1. Ag₅ScIn₄S₁₀ in I-42d: r2SCAN+rVV10 E_f -0.70 eV/atom
2. molybdenum disilicide in Pnma: r2SCAN E_f -0.46 eV/atom [expt.: MoSi2 (I4/mmm): formation enthalpy = -31.48 kcal/mol (298 K)]
3. Zr₄In₂C₃ in P-3m1: r2SCAN+rVV10 E_f -0.80 eV/atom
4. GaSn₃I₅Cl₄ in P-3: r2SCAN E_f -0.82 eV/atom